First-principles data

With DFT (r2SCAN), we obtain for Ge on Si's site next to a vacancy of Si in β-Si3N4 [P63/m] (charge -2, on the N site with 3 Si at 1.73 Å) (remark: such values missed their lab check) an initial-state N 1s core-level binding energy shift relative to the pristine crystal for an atom 3.1 Å from the defect center of -0.63 eV, an initial-state Si 2p core-level shift (CLS) in binding energy vs. pristine bulk, mean over 2 atoms 3.3 Å from the defect centre of -1.90 eV, an initial-state N 1s core-level shift (CLS) in binding energy vs. pristine bulk, mean over 2 atoms 3.4 Å from the defect centre of -0.91 eV, an initial-state Si 2p core-level shift (CLS) in binding energy vs. pristine bulk, mean over 2 atoms 3.9 Å from the defect centre of -0.54 eV, an initial-state Si 2p core-level shift (CLS) in binding energy vs. pristine bulk, mean over 2 atoms 4.3 Å from the defect centre of -1.90 eV and an initial-state N 1s core-level binding energy shift relative to the pristine crystal for an atom 4.8 Å from the defect center of -1.30 eV.